* Ti0.53Ta0.3Al0.17O2.065 glass: r2SCAN+rVV10 (remark: a learned potential made the glass) mass density ρm 5.247 g/cm^3, E 110.977 GPa, average coordination number of the cations 5.482, average distance between bonded atoms 1.930 Å, formation energy E_f -3.184 eV per atom
* As9Se91 glass: r2SCAN+rVV10 (remark: a learned potential made the glass) mass density ρm 4.245 g/cm^3, E 12.336 GPa, average coordination number Z 2.096, average distance between bonded atoms 2.375 Å, formation energy E_f 0.062 eV per atom
* Si0.8Zn0.12P0.08O1.92 glass: r2SCAN+rVV10 (remark: a learned potential made the glass; the cells have voids) dens. 2.42 g/cm^3
* Hf0.58Ta0.31Nb0.11O2.21 glass: r2SCAN+rVV10 (remark: a learned potential made the glass) mass density ρm 8.100 g/cm^3, E 107.583 GPa, average coordination number of the cations 6.027, average distance between bonded atoms 2.047 Å, formation energy E_f -3.379 eV per atom